Computed values

Within PET-OMat-S (machine-learned potential), germanium-IV is found to have a total-energy difference E − E_P43212 of -16.94 meV per atom.